Simulation summary

r2SCAN, of the electrons alone, at long wavelengths gives Ga₂GeTe [I-42d] a n_max − n_min of 0.025 and an optical refractive index of 3.717.

r2SCAN, of the electrons alone, at long wavelengths predicts that Ba₂F₁₀Mg₃ [C2/m] has a n_max − n_min of 0.012 and an optical refractive index of 1.496.

r2SCAN, of the electrons alone, at long wavelengths gives InNa₃O₃ [P2₁/c] a n_max − n_min of 0.027 and an optical refractive index of 1.782.

r2SCAN, of the electrons alone, at long wavelengths gives CdNa₂O₄Si [I-42m] a n_max − n_min of 0.142 and an optical refractive index of 1.687.

HSE06, of the electrons alone, at long wavelengths gives Al₂Ge₂O₇ [C2/c] a n_max − n_min of 0.022 and an optical refractive index of 1.691.

r2SCAN, of the electrons alone, at long wavelengths gives alpha-strontium metasilicate [C2/c] a n_max − n_min of 0.036 and an optical refractive index of 1.623. Experimentally, SrSiO3 (C2/c) has a refractive index of 1.599 (at 589 nm, least principal value).

HSE06, on the structure from r2SCAN+U, of the electrons alone, at long wavelengths predicts that Mn₂O₈V₃ [C2/m] has a n_max − n_min of 0.415 and an optical refractive index of 2.284.

HSE06, of the electrons alone, at long wavelengths predicts that beta-lithium metatitanate has a n_max − n_min of 0.270 and an optical refractive index of 2.014.

r2SCANh, of the electrons alone, at long wavelengths gives rock-salt YN [Fm-3m] a n_max − n_min of 0.000 and an optical refractive index of 2.871.

r2SCANh, of the electrons alone, at long wavelengths gives monoclinic bismuth titanate a n_max − n_min of 0.085 and an optical refractive index of 2.420. In experiments on Bi4Ti3O12 (phase not stated), the refractive index is 2.6725 (at 589 nm).

HSE06, of the electrons alone, at long wavelengths gives O₄SnTi [Cmmm] a n_max − n_min of 0.244 and an optical refractive index of 2.182.

r2SCANh, of the electrons alone, at long wavelengths predicts that Cl₄F₂Rb₂Ti [C2/m] has a n_max − n_min of 0.143 and an optical refractive index of 1.612.